First-principles data

compound & case & theory & remark & infrared intensity (per cell, field normal to the surface) [km/mol] \\
\hline
a-SiO2 surface at a coverage of 4.1 OH/nm² & band of the symmetric Si-O stretch of O bonded to two Si (mixed with the skeletal bend at Si bonded to C, Cl and two O; the higher in wavenumber of 2 such; 3 modes per cell) at the reacting site after the step O-H* + O-Si(nPr)Cl2* → (O)2Si(nPr)Cl* + HCl (earlier: Si(nPr)Cl3 binds at O-H and loses Cl as HCl), 1.5 nm² cell & PBEsol & not checked against measurements; one small patch, and a learned potential made the glass; the product may have lower forms; less sure, as it couples to atoms that were held & 8.1 \\
bare Si(001)-2×1 & band of the Ge-Si stretch of SiH2 bonded to Cl and Ge (one mode per cell) at the reacting site after the step SiH3Cl(g) → SiH2Cl* + H* (at neighbouring atoms of two dimers in one row (bare Si and bare Ge)), 2.4 nm² cell & r2SCAN+rVV10 & not checked against measurements; the product may have lower forms & 0.2 \\